Simulation summary

Q: What does r2SCAN give for a substitutional S impurity at the O site neighboring a substitutional Sn impurity at the Hf site in monoclinic HfO2 (space group P2_1/c) (charge +4, at a 3-fold site of O, C1 symmetry, local vibrational mode: the 2nd highest of 2, mainly a stretch of O-S) (remark: its lab check passed, but had no case like this)?
A: The isotope shift of the harmonic wavenumber (³⁴S in place of ³²S at the defect's S) is -6.6 cm-1 and the isotope shift of the harmonic wavenumber (¹⁸O in place of ¹⁶O at an O 1.59 Å from the defect's S) is -30.9 cm-1.

Q: What does r2SCAN+rVV10 give for polar orthorhombic (Pca21) HfO2 with Sr on 3.12% of the cation sites and compensating vacancies on 1.56% of the O sites ((001) film at +2% biaxial strain, one quasi-random Hf31SrO63 cell, uniform polarization reversal with the polar and spacer layers swapping roles)?
A: The volume per cation site (at the transition state) is 34.53 Å³ and the computed band gap (at the transition state) is 4.22 eV.

Task: estimate the r2SCAN with half a core hole result for an O atom (neighbours In at 2.11 Å (which has 5 O), In at 2.19 Å (6 O), In at 2.31 Å (6 O), In at 2.34 Å (6 O), In at 2.62 Å (6 O); 2.44 Å from the defect) at an O vacancy (charge +2; the missing O was bonded to 3 In; nearest metals In at 2.2 Å, In at 2.3 Å, In at 2.4 Å, In at 3.1 Å and In at 3.2 Å) in a-In2O3 (broadening = 1 eV, energy calibrated to expt. ZnO peak) (remark: such values missed their lab check; a learned potential made the glass).
Answer: onset of the O K-edge absorption (where the cross-section reaches 0.25 Mb) 531.44 eV, centroid of the O K-edge absorption (over 528 to 548 eV) 538.14 eV, peak energy of the O K-edge absorption (1st of 3 peaks) 533.7 eV, peak energy of the O K-edge absorption (2nd of 3 peaks) 538.6 eV and peak energy of the O K-edge absorption (3rd of 3 peaks) 542.9 eV

Task: estimate the r2SCAN+rVV10 result for vacancy-compensated La-doped Pca2₁ ZrO2, La on 6.25% of cation sites and vacancies on 1.56% of O sites ((111) film, 0% biaxial strain, Zr30La2O63 SQS cell, homogeneous polarization switching with polar and spacer layers interchanged) (remark: not checked against measurements).
Answer: switching barrier 36.6 meV per formula unit, energy of the reversed state relative to the start, with the dopants left in place 27.2 meV per formula unit, spontaneous polarization (half the charge switched along c) 45.4 μC/cm² and spontaneous polarization (normal to the film) 26.4 μC/cm²

Q: What does r2SCAN molecular dynamics give for the Te primary knock-on atom (PKA) in Sb2Te3 (tetradymite structure, 3-fold coordinated by Sb, 140-atom supercell at 0 K, r2SCAN+rVV10 lattice constants, recoil ~3° from [000-1] and 121° from a bond direction, impact parameter 2.2 Å with the Sb atom 4.8 Å ahead, single trajectory at 10.9 eV recoil energy)?
A: The time of the highest potential energy is 231.5 fs, the distance of the struck atom from its site (at the highest potential energy) is 4.35 Å, the closest Sb-Sb approach in the cell is 3.53 Å, the closest Sb-Te approach in the cell is 2.63 Å and the closest Te-Te approach in the cell is 2.51 Å.

Q: What does B3LYP-D4/C-PCM give for TS1 for Ga–O cleavage by HBr in the Ga2O3 cluster model Ga(OH)2(H2O)-OGa(OH)2(H2O) in aqueous solution (3 further explicit waters, etchant at 1 mol/L, its parts already together, a path on which the metal first binds the new group; at this point: Ga-Br forms and H transfer)?
A: The Ga-O distance (bond to the leaving group) is 1.920 Å, the magnitude of the imaginary frequency is 609 cm-1, the Ga-Br distance (forming bond) is 2.928 Å and the angle between the forming bond and the bond to the leaving group is 84 degrees.

Q: What does harmonic transition-state theory on optB88-vdW//rev-vdW-DF2 give for the reaction NH3* → NH2* + H* on Ru(10-15) precovered with 2.2 TMM per nm² (1.35 nm² cell, tmm: trimethylenemethane) (remark: the same calculation in rev-vdW-DF2 missed its lab check on clean surfaces' barriers; the layer has a lower arrangement that the search missed; counts from the reactant's rearranged layer; the top may be too high, as its layer is in a higher form than the reactant's; the search may have missed a lower arrangement of the layer; any barrier to entering the layer is left out)?
A: The log10 of the reaction probability per collision from the gas (300 °C, if the layer doesn't block it) is -0.8.

Q: What does r2SCAN+rVV10 give for vacancy-compensated Ba-doped Pca2₁ Hf0.5Zr0.5O2, Ba on 3.12% of cation sites and vacancies on 1.56% of O sites (on a (001) polar-phase template at 0% epitaxial strain, in its own energetically favored orientation, one Zr16Hf15BaO63 quasirandom configuration)?
A: The mean Bader charge of Ba is 1.53 e, the mean Bader charge of Hf is 2.73 e, the mean Bader charge of Zr is 2.68 e and the mean Bader charge of O is -1.35 e.

Q: What does HSE06 give for a Co interstitial in zinc-blende ZnS (space group F-43m)?
A: The distance from the Co atom to its nearest neighbour, S (charge +2) is 2.30 Å, the distance from the Co atom to its nearest neighbour, Zn (charge +1) is 2.51 Å and the distance from the Co atom to its nearest neighbour, S (charge 0) is 2.19 Å.

Q: What does RPBE ΔSCF on r2SCAN+rVV10 geometries give for an O atom (bonded to C, and to Cu of the surface) of intact adsorbed HCOOH on clean (100) surface of copper (coverage 0.99 × 10¹⁴ cm⁻²)?
A: The core-level O 1s binding energy (from the Fermi level, calibrated to one measured line) is 532.27 eV.

Q: What does PBEsol (partly with r2SCAN force constants) + T-matrix give for interstitial As in alpha-Al2O3 (space group R-3c) (charge +3) (remark: not checked against measurements; the defect's scattering is probably a little low; a charged defect's resonance can depend on the cell's size)?
A: The lowest resonant phonon-scattering frequency (sharp or broad, from the scattering phase shifts) is 4.9 THz.

Task: estimate the transition-state theory with Eckart tunneling on r2SCAN-D4//ωB97X-D3(BJ) result for the gas-phase ligand exchange Ti(CH3)2Cp2 + Zn(C2H5)2 → Ti(C2H5)(CH3)Cp2 + Zn(C2H5)(CH3) (remark: not checked against measurements).
Answer: log10 of the rate constant in cm³ molecule⁻¹ s⁻¹ (100 °C, high-pressure limit) -29.0, log10 of the rate constant in cm³ molecule⁻¹ s⁻¹ (200 °C, high-pressure limit) -26.5, log10 of the rate constant in cm³ molecule⁻¹ s⁻¹ (300 °C, high-pressure limit) -24.9 and log10 of the rate constant in cm³ molecule⁻¹ s⁻¹ (400 °C, high-pressure limit) -23.7

Q: What does PW6B95-D3(BJ)//ωB97X-D3(BJ) give for the gas-phase ligand-exchange reaction SiH2I2 + In(CH3)3 → SiHI2CH3 + InH(CH3)2 (remark: not checked against measurements; part of the path wasn't followed, so the barrier may be higher)?
A: The transition-state enthalpy at 298 K (relative to the separated reactants, singlet path) is 64.2 kJ/mol.

Q: What does TASK give for missing O atom near the interface of an Al2O3 film on In0.5Ga0.5As(110) (4.2 Å into the amorphous Al2O3 from interface 2, the lower (110) face of In0.5Ga0.5As against Al2O3, at a site bonded to 3 Al) (remark: one site in one model; includes a wider rearrangement of the stack; a lower structure may be missing; the same calculation in HSE06 missed its lab check)?
A: The effective correlation energy U (charge +1) is -1.00 eV.

Q: What does transition-state theory on r2SCAN+rVV10 give for the etch step (*N)2(*NH)SiH + HF(g) → (*N)2SiHF···*NH2 (HF adding across the Si-N back bond (to *NH)) on NH2/NH-terminated β-Si3N4(0001) (6.0 NH2/nm², 6.0 NH/nm²) (1.50 nm² surface cell) (remark: this method missed its lab check on barriers; a higher saddle may lie on the way)?
A: The log10 of the rate constant of crossing the barrier in s⁻¹ (from the adsorbed state, 25 °C) is -8.7 and the log10 of the rate constant of crossing the barrier in s⁻¹ (from the adsorbed state, 250 °C) is 0.5.

Task: estimate the DD-RSH-CAM result for interstitial Cr in GaAlSb2 (space group P-4m2) (an ordered alloy) (remark: a lower state may be missing; a further charge may be stable; this method missed its lab check).
Answer: highest stable charge 1 e and lowest stable charge 0.00 e

Task: estimate the PBEsol ΔSCF on r2SCAN+rVV10 geometries result for a Hf atom (bonded to 4 O, and to O of the surface) of intact adsorbed Hf(OMe)4 on a-Si2N2O whose surface holds 1.7 NH2, 3.4 OH and 3.4 NH per nm² (coverage 0.85 × 10¹⁴ cm⁻²) (remark: its lab check passed, but had no case like this; one small patch, and a learned potential made the glass; the surface is metastable, as it has a lower form; its calibration, in a metal, may not carry over; less sure for a transition metal in a compound).
Answer: core-level Hf 4f7/2 binding energy (from the vacuum level of the adsorbate-free surface, calibrated to one measured line) 20.90 eV

Task: estimate the optB88-vdW on rev-vdW-DF2 geometries result for an ordered monolayer of the thiol C11H24S (R-SH → RS* + ½ H2, R = undecyl) on (111) face of bare iridium (4.49 × 10¹⁴ molecules/cm², 2 per cell) (remark: not checked against measurements; noisy by about 0.05 eV).
Answer: work function of the uncoated surface 5.77 eV

Task: estimate the dielectric-dependent range-separated hybrid r2SCAN result for C at the Te position paired with a vacancy of Te across the layer in a free-standing 2H-MoTe2 monolayer (remark: the defect holds the carrier little better than the perfect sheet does; such values missed their lab check).
Answer: transition level above valence band (-1/-2) 2.00 eV, transition level below conduction band (-1/-2) -0.09 eV and transition level relative to the vacuum level (-1/-2) -3.40 eV

Task: estimate the ωB97M-V//ωB97X-D3(BJ) result for the gas-phase dissociation Ge(dmae)2⁻ (rearranged) → Ge(dmae) + dmae⁻ (dmae: 2-dimethylaminoethoxo) (remark: not checked against measurements; the ion is at best metastable).
Answer: dissociation energy at 0 K 1.79 eV

Task: estimate the r2SCAN result for a freestanding 0.7-nm-thick (001)-oriented thin film of platinum silicide Pt2Si (space group I4/mmm) (5 atomic layers, Si-terminated on both sides, T = 300 K, transport along [010], projected onto atomic spheres).
Answer: share of the ballistic conductance (layer 1 from the top, Si) 10.8 %, share of the ballistic conductance (layer 2 from the top, Pt) 37.6 % and share of the ballistic conductance (layer 3 from the top, Si) 3.2 %

Q: What does PBEsol give for the band of the Ge-B stretch of BH2 bonded to Ge and Si (mixed with the wag of BH2 bonded to Ge and Si; bend of SiH bonded to B and two Si; the higher in wavenumber of 2 such; one mode per cell) at the reacting site after the step BH3(g) → BH2* + H* (at the two atoms of one dimer (bare Si and bare Ge)) on otherwise H-passivated Si(001)-(2×1) surface (cell area 2.4 nm²) (remark: other bonds also changed, which the equation doesn't show; the product may have lower forms)?
A: The harmonic wavenumber is 584 cm-1.

Q: What does optB86b-vdW on r2SCAN geometries give for interstitial Pd in TiSi (space group Pnma) (remark: not checked against measurements)?
A: The solution energy (against bulk Pd) is 3.05 eV.

Q: What does PBEsol on r2SCAN geometries give for an additional cobalt atom in the amorphous HfAl2O5 matrix (midgap Fermi level) (remark: not checked against measurements; a learned potential made the glass)?
A: The most stable charge state is 2 e.

Task: estimate the r2SCAN+rVV10//rev-vdW-DF2 result for the reaction MoCl4* + Si* → MoCl3* + SiCl* on Si-terminated tetragonal MoSi2(112) precovered with 16.9 Si per nm² (1.24 nm² cell) (remark: the same calculation in rev-vdW-DF2 missed its lab check on clean surfaces' barriers; the layer has a lower arrangement that the search missed; the surface itself rearranges; the layer rearranges into a lower form than its reference; the clean surface's value is doubtful).
Answer: energy of the transition state less that on the clean surface, both relative to the gas -0.57 eV

Task: estimate the HSE06 on r2SCAN geometries result for a Ga atom (bonded to 5 O; 3.70 Å from the defect) at an O vacancy holding one H (charge +1; as H on metal; the missing O was bonded to 2 In, 1 Ga and 1 Zn; nearest metals Ga at 1.9 Å, Zn at 2.1 Å, In at 2.3 Å, In at 2.7 Å and In at 3.2 Å) in amorphous In-Ga-Zn oxide (In:Ga:Zn = 3:2:1) (remark: such values missed their lab check; a learned potential made the glass).
Answer: quadrupole coupling C_Q of ⁷¹Ga 27.1 MHz

Q: What does transition-state theory on RPBE//r2SCAN+rVV10 give for the etch step CCl4(g) → CCl3 (near the surface, with no covalent bond to it) + Cl (on 1 Sn), where the CCl3 is held as a cation (CCl4 breaking its C-Cl bond) on adsorbate-free rutile SnO2(110) (1.29 nm² surface cell) (remark: not checked against measurements; sensitive to the slab's thickness)?
A: The log10 of the rate of crossing the barrier in s⁻¹ (from the gas at 1 Torr, per free site, 250 °C) is -5.0 and the log10 of the rate of crossing the barrier in s⁻¹ (from the gas at 1 Torr, per free site, 600 °C) is -2.2.

Task: estimate the HSE06 result for a substitutional N impurity at the O site neighboring a H interstitial in rhombohedral perovskite LaAlO3 (ground-state configuration in each charge state) (remark: rough, as the host's stress is far from linear; the pair may not be bound; it may have changed its form; not checked against measurements).
Answer: transition level above the valence band top at +1% strain under uniaxial stress along [100] in the most favourable orientation (0/-2) 5.096 eV

Task: estimate the LAK on r2SCAN geometries result for an O atom (bonded to 3 Ga; 3.96 Å from the defect) at an O vacancy (charge +2; the missing O was bonded to 2 Ga and 2 Zn; nearest metals Ga at 2.1 Å, Zn at 2.2 Å, Ga at 2.4 Å, Ga at 3.5 Å and Zn at 3.5 Å) in amorphous Ga-Zn oxide (Ga:Zn = 2:1) (remark: such values missed their lab check; a learned potential made the glass; includes a lasting rearrangement of the glass).
Answer: quadrupole coupling C_Q of ¹⁷O 4.92 MHz

Q: What does r2SCAN + T-matrix and Boltzmann transport give for a substitutional Mo impurity at the Zn site in wurtzite ZnO (space group P6_3mc) (1 × 10^20 defects per cm^3, each with charge +2 and 2 unpaired electrons, no phonon scattering by free carriers) (remark: this method missed its lab check on dopants that give free carriers; the defect's scattering is probably a little low; leaves out scattering by the defect's spin or reorientation; the longest shear waves are probably too slow; rough, as an atom is too loosely held to be harmonic; its structure depends on the supercell's size)?
A: The mean phonon-defect scattering rate from the force-constant change alone (0.5 THz) is 0.26 ns⁻¹ and the mean phonon-defect scattering rate from the force-constant change alone (1 THz) is 13 ns⁻¹.

Task: estimate the r2SCAN with a full core hole result for an O atom (neighbours Ga at 1.80 Å (which has 4 O), Zn at 1.89 Å (4 O), Zn at 1.98 Å (4 O)) in amorphous Ga-Zn oxide (Ga:Zn = 1:5) (defect-free, quenched sample 3, 1 eV broadening, energy scale calibrated to ZnO's measured peak) (remark: not checked against measurements; a learned potential made the glass).
Answer: peak cross-section of the O K-edge absorption (1st of 2 peaks) 1.24 Mb and peak cross-section of the O K-edge absorption (2nd of 2 peaks) 0.42 Mb

Q: What does HSE06 give for Cu on In's site near the interface of amorphous HfO2 on amorphous In3GaZn2O8 (0.6 Å into the amorphous In3GaZn2O8 from interface 2, at a site bonded to 6 O) (remark: one site in one model)?
A: The net spin moment (charge state -1) is 1 μB, the length of the Cu atom's shortest bond, to O (charge state -1) is 1.970 Å, the intrinsic atomic orbital (IAO) charge of the Cu atom (charge state -1) is 1.33 e and the largest Hirshfeld spin of one atom, on Cu (charge state -1) is 0.75 μB.